crystal  space group  case  theory  binding energy of an extra carbon atom to the host lattice [eV]  change in cell volume induced by one extra carbon atom [Å^3]  M_tot(host cell + one C atom) − M_tot(host cell) [μ_B]
Hf2ZrNi4Si4 (hafnium zirconium nickel silicide)  Immm, orthorhombic  C interstitial defect  DFT-PBEsol  -2.13  7.9  0.00